Calculated properties

formula & space group & method & mean Bader charge (La) [e] & mean Bader charge (Bi) [e] & mean Bader charge (O) [e] \\
\hline
La2BiO5 & P21/c & DFT (r2SCAN) & 2.16 & 2.10 & -1.28 \\